Simulation summary

We ran r2SCAN meta-GGA on Ag₅In in P-62m and found that its lowest optical phonon at the zone centre (negative if imaginary) is 65.49 cm⁻¹.